First-principles data

Within ωB97M-V//r2SCAN+rVV10, the reaction O-H* + O-Fe(C5H5)* → (O)2Fe* + CpH (later ligand exchange; following O-H* + FeCp2 → O-Fe(C5H5)* + CpH; the grafted Fe is bonded to one O and one OH of the surface) on amorphous SiO2 with 4.1 OH per nm² (1.45 nm² cell) (remark: r2SCAN+rVV10 missed its lab check on barriers; a spin crossing wasn't calculated; a structure isn't fully relaxed; its electronic state is in doubt; may be largely strain; one patch of a glass that a learned potential made; the path was followed in a higher electronic state) is found to have an activation barrier of 1.99 eV and an overall barrier (largest rise from any state to a later one, desorption included) of 1.99 eV.